Calculated properties

compound  space group  theory  second-order elastic constant C33 [GPa]  second-order elastic constant C44 [GPa]  isotropic Poisson ratio (VRH)  v_L (polycrystal) [km/s]  transverse wave speed c_T in a polycrystalline solid [km/s]  Debye temperature Θ_D from the average sound velocity [K]
tetragonal Bi₂Ba₅OSe  P4/mmm  PBEsol  66.60  16.15  0.262  3.232  1.836  183.1